Computed values

DFT (r2SCAN) run on Al₂O₃ (alumina) [R3̄c, rhombohedral], corundum-type structure, in compression along [0001], other stresses relaxed (remark: past the first instability in r2SCAN) finished: distance between the Al-O neighbours that the load stretches most (at 24% compressive strain) = 1.851 Å, distance between the Al-O neighbours that the load stretches most (at 26% compressive strain) = 1.857 Å, distance between the Al-O neighbours that the load stretches most (at 28% compressive strain) = 1.864 Å, distance between the Al-O neighbours that the load stretches most (at 30% compressive strain) = 1.871 Å